Si-site-doped SiGe (F-43m) with 2.2×10²⁰ Al atoms per cm³ (0.926% of that sublattice), ordered alloy, periodic array of neutral dopants, at the undoped r2SCAN lattice, no spin-orbit coupling by LAK on r2SCAN geometries (remark: not checked against measurements) => valence band maximum relative to the Fermi level in the undoped crystal with the same hole density and a uniform neutralising background 0.134 eV
4H-SiC, Si-site Ag (Ag_Si), on the hexagonal site of Si, net spin 3 μB at charge 0 and 2 μB at charge -1 by DFT-r2SCAN (remark: the spin is unsure; such values missed their lab check) => reorganization energy in charge state 0, from the optimized geometry of charge state -1 0.24 eV, S_HR in charge state 0, from the geometry of charge state -1 3.7, ħω_eff, charge state q = 0, along the 0/-1 configuration coordinate 51 meV, reorganization energy in charge state -1, from the optimized geometry of charge state 0 0.25 eV, S_HR in charge state -1, from the geometry of charge state 0 3.7, ħω_eff, charge state q = -1, along the 0/-1 configuration coordinate 53 meV
the gas-phase reaction GaMe2(dmae) → GaMe2 + dmae, dmae: 2-dimethylaminoethoxo by a collision-limit estimate on ωB97M(2)//PBE0-D3(BJ) (remark: not checked against measurements) => log10 of an upper bound on the high-pressure rate constant in s⁻¹ at 200 °C -31.5, log10 of an upper bound on the high-pressure rate constant in s⁻¹ at 300 °C -22.4, log10 of an upper bound on the high-pressure rate constant in s⁻¹ at 400 °C -16.1
amorphous ternary oxide containing indium and gallium in a mole ratio of 1 to 5, Ga atom (bonded to 6 O; 3.66 Å from the defect) at an O vacancy holding one H (charge -1; as H on metal; the missing O was bonded to 1 In and 3 Ga; nearest metals Ga at 1.5 Å, Ga at 2.1 Å, Ga at 2.1 Å, In at 2.3 Å and In at 3.5 Å) by DFT-r2SCAN (remark: not checked against measurements; a learned potential made the glass; metals trap two of the electrons, and in HSE06 such forms are almost never as stable as charge +1; without the cell's charged background, about 0.2 eV higher per unit of positive charge; with the core hole its sign may differ) => initial-state ΔBE(Ga 1s) vs. the Ga mean in the defect-free film -0.51 eV, initial-state Ga 1s core-level shift (CLS) from the same atom's binding energy in the pristine structure -0.12 eV
layered hexagonal (held flat) GaN with compensating vacancies on 2.08% of the cation sites and compensating vacancies on 2.08% of the N sites, stress-free, Ga47N47 cell by DFT-PBEsol => unit-cell parameter a 3.315 Å, c-axis lattice constant 4.702 Å
amorphous In-Ga-Zn-O (In:Ga:Zn = 3:1:1), O atom (neighbours In at 2.07 Å (which has 5 O), In at 2.10 Å (5 O), In at 2.24 Å (6 O), In at 2.33 Å (6 O)), defect-free, quenched sample 1, 1 eV broadening, energy scale calibrated to ZnO's measured peak by r2SCAN with half a core hole (remark: such values missed their lab check; a learned potential made the glass) => rising-edge energy at 0.25 Mb in the O K-edge absorption spectrum 531.45 eV, centre of gravity of the oxygen K-edge X-ray absorption spectrum over 528–548 eV 538.49 eV, energy position of peak 1 of 3 in the O K-edge X-ray absorption near-edge structure 533.7 eV, O K-edge XAS peak position (peak 2 of 3) 537.9 eV, O K-edge absorption peak energy (3rd of 3 peaks) 541.2 eV
SiCl2CH2CHCH2* → CH2CHCH2* + SiCl2* reaction on silicon-terminated MnP-type RhSi(011) (axes b < a < c) by optB88-vdW//rev-vdW-DF2 (remark: not checked against measurements) => ΔE of reaction with adsorbates at infinite separation -0.18 eV
hydroxylated bixbyite In2O3(111) surface with a bridging OH density of 3.4 nm⁻², reaction O-H* + In(NMe2)3 → O-In(NMe2)2* + HNMe2 (first ligand exchange), 1.78 nm² cell by r2SCAN+rVV10 (remark: the path is probably at a poor site) => d_In-O (new bond, final state) 2.14 Å